Calculated properties

At the SCAN level, a nickel substitutional on iron in Al5FeSc [P4/mmm] (1 out of 4) shows a density of states within about 0.4 eV of the Fermi level of 0.371 states/eV per atom.
According to vdW-DF2, Pd8Al7Ga [Fd-3m] (far pair) has a density of states within about 0.4 eV of the Fermi level of 0.336 states/eV per atom.
According to DFT-PBEsol, Mg15Sc [P-6m2] has a density of states within about 0.4 eV of the Fermi level of 0.498 states/eV per atom.
At the HISS level, a cadmium substitutional on gallium (9-fold site) in CaCo2Ga3 [Cmcm] (1 out of 12) shows a density of states within about 0.4 eV of the Fermi level of 0.377 states/eV per atom.